Formula & Symmetry & System & Functional & Remark & ²⁹Si isotropic hf coupling (A$_{xx}$ + A$_{yy}$ + A$_{zz}$)/3 [MHz] & ²⁹Si anisotropic hyperfine parameter b (with A∥ = a + 2b) [MHz] \\
\hline
4H-SiC & P63mc & vanadium (V, which isn't a vacancy) on Si's site next to interstitial C, 4H polytype, charge 0, spin 1/2, on the quasi-cubic site of Si, about Cs symmetry, nucleus: Si with 4 C at 1.84 to 1.90 Å, 3.13 Å from the atom with the most spin, mean of 2 alike & PBEsol on HSE06 geometries & the isotropic part lacks core polarization & -17.1 & -0.75 \\
Si & - & Pt–Sn defect pair (Pt$_{Si}$–Sn$_{Si}$), charge -1, spin 1/2, about C1 symmetry, nucleus: Si with 4 Si at 2.31 to 2.36 Å, 3.88 Å from the atom with the most spin & DD-PBE0 on HSE06 geometries & sensitive to the k-mesh; the isotropic part lacks core polarization & -28.6 & -2.53 \\